Simulation summary

compound  case  theory  static relative permittivity  observed
rhombohedral β-CuCNS  +1% [11-20] uniaxial strain  DFT-PBEsol  5.7  -
pseudowollastonite-type strontium metasilicate  -  DFT-PBEsol  7.8  static permittivity = 7 (approximate value)